DFT results

Q: What does PET-OMAD-S (machine-learned potential) give for Ga substituting for In in Cu3In in C2/m (1 in 8)?
A: The substitution energy is -0.5 eV.

Task: estimate the r²SCAN result for phosphorus substituting for sulfur (P_S) (next to 2 Cd and 2 Hg) in ordered Cd0.5Hg0.25Zn0.25S in P-4m2 (substitution level 1/16).
Answer: substitution energy 1.9 eV

Task: estimate the r2SCAN+SOC result for Ir substituting for Pt (next to 8 Cu and 4 Mo) in Mo3Pt2Cu3 in P-4m2 (1 in 8) (remark: doubtful: it includes the strain energy of another functional's geometry).
Answer: substitution energy 0.4 eV

Q: What does vdW-DF3-opt2 give for bromine substituting for tellurium (Br_Te) (site 2 of 4) in ordered Cd0.8Zn0.2S0.2Te0.8 in Cm (substitution level 1/12) (remark: doubtful: it includes the strain energy of another functional's geometry)?
A: The substitution energy is 0.0 eV.

Q: What does r²SCAN give for Be substituting for Mg in MgHg2Zn2Se5 in I-4m2 (1 in 5)?
A: The substitution energy is 1.2 eV.

Q: What does MACE-MPA-0 (machine-learned potential) give for lead substituting for indium (Pb_In) in Li2AgInCl6 in R3 (substitution level 1/4)?
A: The substitution energy is 0.5 eV.

Q: What does r2SCAN+rVV10 give for Au substituting for Pt in TiTaPtAl3 in Amm2 (1 in 6)?
A: The substitution energy is 1.0 eV.

Task: estimate the HSE result for arsenic substituting for sulfur (As_S) in Li2PbSnS2Se2 in C2 (substitution level 1/8).
Answer: substitution energy 2.3 eV